DFT results

* monoclinic ordered Mg0.5Cd0.5Te (Cm, no. 8), Te_Cd center, 2a site at (0.75, 0, 0.25): r2SCAN+rVV10 with HSE06 band edges E(+2/+1) - E_VBM 0.28 eV, E_CBM - E(+2/+1) 2.11 eV, E(+1/0) - E_VBM 0.71 eV, E_CBM - E(+1/0) 1.68 eV, E(0/−1) - E_VBM 1.59 eV, E_CBM - E(0/−1) 0.80 eV
* cubic AlOSc3(111) slab (Pm-3m, no. 221), outermost layer half a plane of O, subsurface Sc3Al: r²SCAN direction-averaged surface stress (tensile positive) 0.5 N/m
* ferroelectric KDP (H2KO4P), (110)-oriented surface, outermost layer H, subsurface HO2, from the bulk band edges: r²SCAN electron affinity 0.84 eV
* huntite-type Al3B4HoO12, N_O center, 9e site (0.59, 0, 0.5): DD-RSH-CAM (remark: 4f levels left out) E(0/−1) - E_VBM 4.40 eV, E_CBM - E(0/−1) 5.34 eV
* monoclinic H2KN(110) slab (P21/m, no. 11), outermost layer H, subsurface H and KN, from the bulk band edges: HSE ionisation energy 3.72 eV
* 3R-NbSe2 (R3m): r2SCAN+rVV10 E_form -1.01 eV/atom
* orthorhombic ordered Sn0.25Ge0.75Te(010) slab (Pmn21, no. 31), outermost layer 2 Ge, subsurface SnTe4: r2SCAN+rVV10 direction-averaged surface stress (tensile positive) 0.1 N/m
* monoclinic PtS8Ti4(31-2) slab (C2/m, no. 12), outermost layer Pt, subsurface 2 S and, on the other side, outermost layer 2 S, subsurface Ti, Ti, 2 S and 2 S: r²SCAN average surface formation energy 0.38 J/m^2, mean direction-averaged surface stress (tensile positive) 0.4 N/m